r2SCAN+rVV10 predicts that a bilayer of H-WSTe (Te-W-S from the bottom) on H-WSTe (S-W-Te from the bottom) in AbA AcA stacking (stacking notation starts at the bottom, capitals mark anions) (remark: not checked against measurements) has an energy relative to AbA BaB stacking of 78.15 meV per unit cell and an interlayer spacing between the facing atomic planes of 4.238 Å.
HSE06-D3(BJ) on r2SCAN+rVV10 geometries predicts that a bilayer of H-MoSTe (Te-Mo-S from the bottom) on H-MoSTe (S-Mo-Te from the bottom) in AbA CbC stacking (stacking notation starts at the bottom, capitals mark anions) (remark: not checked against measurements; sensitive to the layer spacing, which this method didn't relax) has an energy relative to AbA BaB stacking of 85.19 meV per unit cell.